According to PBEsol, ordered NiGa0.5Al0.5 (P4/mmm, No. 123) has a near-Fermi-level density of states (DOS, window half-width ≈ 0.2 eV) of 0.429 states/eV per atom, a mean carrier speed at the Fermi energy of 6.927 10⁵ m/s, a direction-averaged Drude plasma frequency of 7.178 eV, an in-plane Drude plasma frequency of 7.319 eV, a ħω_p,c of 6.887 eV and a directionally averaged resistivity–mean free path product of 7.268 10⁻¹⁶ Ω m². According to HSE12, CdGaAsS (R3m) (+1% biaxial strain in the (0001) plane) has a computed smallest direct gap of 1.633 eV.